Computed values

We ran DFT-r2SCAN on BaPdSc2Se4 (Cmcm, #63) and found that its average net Bader charge per Ba atom is 1.41 e, its average net Bader charge per Pd atom is -0.24 e, its average net Bader charge per Sc atom is 1.78 e and its average net Bader charge per Se atom is -1.19 e.